When the complex formed by RuCl2(CO)3 and SiH3N(CH3)2 in the gas phase before they exchange ligands to produce Ru(N(CH3)2)Cl(CO)3 and SiH3Cl (singlet) is calculated with ωB97X-D3(BJ), the r_Ru–Cl (bond cleaved in the reaction) is 2.38 Å, the Mayer bond order of the Ru–Cl bond broken in the reaction is 0.81, the r_Si–N (bond cleaved in the reaction) is 1.83 Å, the Mayer bond order of the Si–N bond broken in the reaction is 0.82, the distance between the Ru and N atoms that become bonded in the reaction is 2.20 Å and the Ru–N Mayer BO (bond made in the reaction) is 0.34.
When the gas-phase ligand exchange Ru(acac)2(CO)2 + Al(CH3)2Cl → Ru(acac)Cl(CO)2 + Al(acac)(CH3)2 (acac: acetylacetonate) is calculated with ωB97X-D3(BJ), the length of the new ruthenium–chlorine bond in the first reaction product is 2.31 Å, the Mayer bond index for the Ru-Cl bond formed in the first product is 1.01, the q_Hirshfeld(Ru) in product 1 is 0.46 e, the newly formed Al–O bond distance in product 2 is 1.85 Å, the Mayer bond order (MBO) of the newly formed Al–O bond in the second product is 1.34 and the Hirshfeld (stockholder) charge on the second product's Al atom is 0.50 e.
When RuH2Cl2 + H2 → RuH3Cl + HCl (gas-phase protonolysis) is calculated with ωB97X-D3(BJ), the length of the reacting Ru–Cl bond in the first reactant is 2.19 Å, the MBO(Ru–Cl) for the reacting bond in the first reactant is 1.07, the Hirshfeld partial charge on the Ru atom of the first reactant is 0.44 e, the d(H–H) of the reacting bond in the second reactant is 0.76 Å and the H–H Mayer BO (reacting bond of reactant 2) is 1.00.
We ran ωB97X-D3(BJ) on the association complex formed by RuHCl(CO)3 and AlH3 in the gas phase before they exchange ligands to yield RuH2(CO)3 and AlH2Cl (singlet) and found that its r_Ru–Cl (bond cleaved in the reaction) is 2.40 Å, its Mayer bond order of the Ru–Cl bond broken in the reaction is 0.93, its r_Al–H (bond cleaved in the reaction) is 1.82 Å, its Mayer bond order of the Al–H bond broken in the reaction is 0.39, its distance between the Ru and H atoms that become bonded in the reaction is 1.70 Å and its Ru–H Mayer BO (bond made in the reaction) is 0.52.
When the prereaction complex for gas-phase formation of Ru(NH2)2Cl2 and HCl from Ru(NH2)Cl3 and NH3 by protonolysis (singlet) is calculated with ωB97X-D3(BJ), the r_Ru–Cl (bond cleaved in the reaction) is 2.21 Å, the Mayer bond order of the Ru–Cl bond broken in the reaction is 0.95, the r_H–N (bond cleaved in the reaction) is 1.02 Å, the Mayer bond order of the H–N bond broken in the reaction is 0.96, the distance between the Ru and N atoms that become bonded in the reaction is 2.15 Å and the Ru–N Mayer BO (bond made in the reaction) is 0.47.